First-principles data

compound  space group  case  theory  result
trigonal RbBe2F5  P31m  -  DFT (r2SCAN)  static relative permittivity 5
rhombohedral Y2PaCH4  R3m  -  DFT (r2SCAN)  net magnetic moment μ 0.0 μB/atom
tetragonal VH  I-4m2  non-spin-polarized  DFT (r2SCAN)  computed band gap 0.0 eV
rhombohedral TlCrS2  R-3m  -  r²SCAN+rVV10  formation enthalpy -0.8 eV per atom
tetragonal AcTeBr  P4/nmm  -  r²SCAN+rVV10  α_V/3 at 300 K (r2SCAN, full QHA) 15.1 ppm/K; r²SCAN fraction of the positive part of CTE(300 K) compensated by modes with γ_i < 0 0.0 %; adiabatic barocaloric coefficient dT/dp at 300 K from r2SCAN with van der Waals corrections 10.1 K/GPa
cubic Sc2RuIr  Fm-3m  -  linear response in r²SCAN  electron-phonon coupling constant λ 0.15
LiMgGa4  P-6m2  -  PBEsol, Reuss's bound at 300 K  Reuss-averaged bulk modulus at 300 K (PBEsol) 51 GPa
orthorhombic Th2Pb  Pnma  -  DFT (r2SCAN)  mass per unit volume 11.91 g/cm3; energy above the lowest-energy combination of other phases 67 meV/atom; crystal binding energy relative to isolated atoms 5.21 eV per atom; Fermi-level density of states 0.94 per eV per atom
cotunnite HfO2  Pnma  -  DD-r²SCANH with spin-orbit coupling  smallest vertical gap relative to the band gap E_g, both from DD-r2SCANH 0.00 eV
beta-GaO(OH)  Pmn21  -  r²SCAN+rVV10  static relative permittivity 12
cubic K2PtH6  Fm-3m  -  r²SCANh  net magnetic moment μ 0.0 μB/atom
Li6BeSi2  P-6m2  -  DFT (r2SCAN)  mass per unit volume 1.47 g/cm3; energy above the lowest-energy combination of other phases 41 meV/atom; crystal binding energy relative to isolated atoms 2.71 eV per atom; Fermi-level density of states 0.13 per eV per atom